Computed values

Calculations on Pt3S2Se4 in No. 8 with r²SCAN+rVV10 (remark: doubtful: it includes the strain energy of another functional's geometry) yield a configurational energy relative to the ordered C2/m structure containing 50% unlike pairs of 1.695 meV atom⁻¹.